Calculated properties

PtPN (P2₁3, cubic) was studied in hybrid DFT (HSE06) (remark: doubtful), where its energy relative to the composition-weighted average of PtN₂ and PtP₂ in their Pa-3 forms equals -120.7 meV atom⁻¹.

Pt₂P₃N (P2₁, monoclinic) was studied in HISS (remark: doubtful: it includes the strain energy of another functional's geometry), where its energy relative to the composition-weighted average of PtN₂ and PtP₂ in their Pa-3 forms equals 106.2 meV atom⁻¹.